Mo₅GeB₂ [I4/mcm, No. 140] / r²SCAN / density 9.27 g/cm^3 / decomposition energy (negative if stable) 25 meV atom⁻¹ / cohesive energy (E_coh) 5.85 eV/atom / electronic density of states at the Fermi level N(EF) 0.59 per eV per atom
Cs2CoO3 [Cmce] / r2SCAN+U / density 4.76 g/cm^3 / decomposition energy (negative if stable) -17 meV atom⁻¹
CuAlTeS [Cc, No. 9] / r²SCAN / density 4.63 g/cm^3 / decomposition energy (negative if stable) 45 meV atom⁻¹ / cohesive energy (E_coh) 3.83 eV/atom
Cd4ZnSe5 [I-4m2] / r2SCAN+rVV10 / density 5.57 g/cm^3 / decomposition energy (negative if stable) 10 meV atom⁻¹ / cohesive energy (E_coh) 2.79 eV/atom
Ga₂SbSe [I4₁/amd, No. 141] / r2SCAN+rVV10 / density 6.50 g/cm^3 / decomposition energy (negative if stable) 230 meV atom⁻¹ / cohesive energy (E_coh) 3.10 eV/atom / electronic density of states at the Fermi level N(EF) 0.29 per eV per atom
Sc₄Ni₂In₅ [Pbam, No. 55] / r²SCAN / density 6.55 g/cm^3 / cohesive energy (E_coh) 3.92 eV/atom / electronic density of states at the Fermi level N(EF) 0.56 per eV per atom
Rb2Ga2B2P4O16(OH)2 [P-1] / r²SCAN / density 3.59 g/cm^3 / decomposition energy (negative if stable) 11 meV atom⁻¹ / cohesive energy (E_coh) 5.28 eV/atom
Dy₅Co₂Ru [I4/mcm, No. 140] / r²SCAN / density 9.64 g/cm^3 / decomposition energy (negative if stable) 51 meV atom⁻¹ / electronic density of states at the Fermi level N(EF) 0.65 per eV per atom
Cs₂PbO₃ [Cmcm, No. 63] / r²SCAN / density 6.37 g/cm^3 / decomposition energy (negative if stable) -59 meV atom⁻¹ / cohesive energy (E_coh) 3.47 eV/atom
Mg₃Bi₂ [Ia3̄, No. 206] / r²SCAN / density 5.19 g/cm^3 / decomposition energy (negative if stable) -92 meV atom⁻¹ / cohesive energy (E_coh) 2.26 eV/atom; vs experimental value: Mg3Bi2 (P-3m1): density = 5.95 g/cm³
Ag3CuTa8F48 [P-1] / r2SCAN+D4 / density 5.32 g/cm^3 / decomposition energy (negative if stable) 1 meV atom⁻¹
tetragonal LaVO₄ [I4₁/amd, No. 141], spin-unpolarized / r²SCAN / density 4.62 g/cm^3 / cohesive energy (E_coh) 6.61 eV/atom
LiCd₂GaS₄ [Pmn2₁, No. 31] / r²SCAN / density 3.94 g/cm^3 / decomposition energy (negative if stable) 0 meV atom⁻¹ / cohesive energy (E_coh) 3.29 eV/atom
Ga₁₄AlVO₂₄ [P1, No. 1] / r²SCAN / density 5.71 g/cm^3 / decomposition energy (negative if stable) 4 meV atom⁻¹ / cohesive energy (E_coh) 5.10 eV/atom
MgAlAsTe [R3m, No. 160] / r2SCAN+rVV10 / density 3.87 g/cm^3 / decomposition energy (negative if stable) 125 meV atom⁻¹ / cohesive energy (E_coh) 3.47 eV/atom
HfNbC₂ [R3̄m, No. 166] / r2SCAN+rVV10 / density 10.44 g/cm^3 / decomposition energy (negative if stable) -7 meV atom⁻¹ / cohesive energy (E_coh) 8.13 eV/atom / electronic density of states at the Fermi level N(EF) 0.31 per eV per atom
CuAl₇Ti₈N₁₆ [P1̄, No. 2] / GGA-PBEsol / density 5.00 g/cm^3 / decomposition energy (negative if stable) 200 meV atom⁻¹ / electronic density of states at the Fermi level N(EF) 0.29 per eV per atom
CuAl₃₁Bi₁₆Sb₁₆ [C2, No. 5] / r2SCAN+rVV10 / density 5.30 g/cm^3 / decomposition energy (negative if stable) 50 meV atom⁻¹ / cohesive energy (E_coh) 3.29 eV/atom / electronic density of states at the Fermi level N(EF) 0.20 per eV per atom
Cu₂Au₅In [I4/mmm, No. 139] / r²SCAN / density 15.37 g/cm^3 / decomposition energy (negative if stable) 49 meV atom⁻¹ / cohesive energy (E_coh) 3.47 eV/atom / electronic density of states at the Fermi level N(EF) 0.28 per eV per atom
Mn₄RuGe₃ [P3̄1m, No. 162] / r²SCAN / density 7.72 g/cm^3 / decomposition energy (negative if stable) 4 meV atom⁻¹ / cohesive energy (E_coh) 4.09 eV/atom / electronic density of states at the Fermi level N(EF) 0.42 per eV per atom
Ce₃Cr₂N₆ [I4/mmm, No. 139] / r²SCAN / density 7.33 g/cm^3 / decomposition energy (negative if stable) -7 meV atom⁻¹ / cohesive energy (E_coh) 5.67 eV/atom / electronic density of states at the Fermi level N(EF) 0.63 per eV per atom
BiMg₂O₂(AsO₄) [Cmcm, No. 63] / r²SCAN / density 5.44 g/cm^3 / decomposition energy (negative if stable) 12 meV atom⁻¹ / cohesive energy (E_coh) 4.64 eV/atom
Ti₆Al₂C [Fm3̄m, No. 225] / r²SCAN / density 4.21 g/cm^3 / decomposition energy (negative if stable) 48 meV atom⁻¹ / cohesive energy (E_coh) 5.22 eV/atom / electronic density of states at the Fermi level N(EF) 1.16 per eV per atom
anti-Th3P4-type La₄Bi₃ / r2SCAN+rVV10 / density 8.19 g/cm^3 / decomposition energy (negative if stable) 17 meV atom⁻¹ / cohesive energy (E_coh) 4.64 eV/atom / electronic density of states at the Fermi level N(EF) 0.68 per eV per atom